Simulation summary

At the HSE06 hybrid DFT level, beryllium- and titanium-codoped wurtzite AlN, with 4.17% and 4.17% of cation sites occupied, respectively (stress-free, one quasi-random Al44Be2Ti2N48 cell) (remark: the same calculation in r2SCAN+rVV10 missed its lab check) shows an electromechanical coupling kt² of 7.2 %. According to r2SCAN+rVV10, magnesium- and tin-codoped wurtzite GaN, with 12.5% and 12.5% of cation sites occupied, respectively (stress-free, one quasi-random Ga36Mg6Sn6N48 cell) (remark: not checked against measurements) has an electromechanical coupling kt² of 3.2 %. According to HSE06 hybrid DFT, strontium- and tin-codoped wurtzite AlN, with 25% and 25% of cation sites occupied, respectively (stress-free, one quasi-random Al24Sr12Sn12N48 cell) (remark: the same calculation in r2SCAN+rVV10 missed its lab check) has an electromechanical coupling kt² of 7.9 %.